Task: estimate the r²SCAN result for Zn5Pd2La (space group Immm).
Answer: N(EF) 0.43 per eV per atom